Q: What does linear response in PBEsol give for orthorhombic La2LiO3 (Immm, #71)?
A: The electron-phonon mass enhancement parameter λ is 0.40.

Q: What does r²SCAN give for the (051) surface plane of orthorhombic Ge3In3Li2 (Imm2, #44)?
A: The surface energy σ is 0.72 J/m².

Q: What does r2SCAN+rVV10 give for the (10-11) surface plane of hexagonal Ag3Eu6Te14Tl (P63/mcm, #193) (remark: may be polar)?
A: The surface energy σ is 0.49 J/m².

Q: What does r²SCAN give for high-pressure orthorhombic iron tetraphosphide?
A: The theoretical band-gap energy is 1.10 eV.
In the lab, FeP4 (monoclinic, P21/c) shows a band gap of 0.32 eV (300 K, thermal gap, twice the resistivity activation energy, resistivity vs temperature).

Q: What does r²SCAN give for TiV3Mo2Si2 (C2)?
A: The formation energy is -0.49 eV atom⁻¹.

Task: estimate the HSE06 result for K2B2S5 (Pnma).
Answer: net magnetic moment μ 0.00 Bohr magnetons per atom

Q: What does r2SCANh give for tetragonal CdLi5NbRh4Sc4Sn5 (I-4, #82)?
A: The theoretical band-gap energy is 0.88 eV.

Task: estimate the Boltzmann equation in PET-MAD, on a structure that the potential relaxed and DFT didn't result for Y2O2Te (I4/mmm) (temperature: 300, grain: 20).
Answer: direction-averaged lattice thermal conductivity at room temperature from the phonon BTE with a machine-learning interatomic potential 11.07 W/(m K), largest eigenvalue of the κ_l tensor at room temperature (MLIP + BTE) 14.03 W/(m K), smallest principal value of the MLIP-based BTE lattice thermal conductivity tensor at room temperature 5.13 W/(m K), max-to-min anisotropy ratio of the phonon thermal conductivity at room temperature from BTE calculations with a machine-learned force field 2.73, average lattice thermal conductivity without isotope scattering at room temperature from the Boltzmann transport equation with a machine-learned interatomic potential 11.27 W/(m K) and mean relative phonon linewidth at room temperature (BTE, machine-learning potential) 1.33 %

Task: estimate the LDA result for cubic Ge3Nb12Sn (Fm-3, #202).
Answer: shear modulus G 67 GPa and Young's modulus 179 GPa

Task: estimate the r²SCAN result for the (211) surface of Lu5Zr3Co16 (P-43m).
Answer: surface energy σ 2.12 J/m²

Q: What does r2SCAN+rVV10 give for orthorhombic cadmium diarsenide (Pna21, #33)?
A: The net magnetic moment μ is 0.00 Bohr magnetons per atom.

Task: estimate the r2SCAN, Reuss's bound at 300 K result for elpasolite Cs2F6FeK.
Answer: bulk modulus (Reuss bound) at room temperature calculated with r²SCAN 34.7 GPa

Q: What does r²SCAN give for tetragonal CaPdSi3 (I4mm, #107)?
A: The density is 4.36 g/cm^3, the energy above the convex hull of competing phases is 45 meV per atom, the cohesive energy per atom is 4.56 eV atom⁻¹ and the total DOS at the Fermi energy is 0.29 per eV per atom.

Q: What does r²SCAN give for orthorhombic B4ScTi (Pmmm, #47)?
A: The density is 4.07 g/cm^3, the energy above the convex hull of competing phases is 17 meV per atom, the cohesive energy per atom is 6.57 eV atom⁻¹ and the total DOS at the Fermi energy is 0.22 per eV per atom.

Task: estimate the a learned potential, on a structure that the potential relaxed and DFT didn't result for hexagonal B8Sc3 (P6/mmm, #191).
Answer: V_MLIP (MLIP-relaxed geometry, not DFT-relaxed) 10.51 Å³ per atom, MLIP formation energy (MLIP-relaxed structure, no DFT relaxation) -0.456 eV atom⁻¹ and machine-learned force field energy above the hull of competing phases (MLFF-optimised geometry, not optimised by DFT) 268 meV per atom

Q: What does r²SCAN give for orthorhombic Ca6FeN5 (Pbcm, #57)?
A: The bulk modulus B_0 is 83 GPa.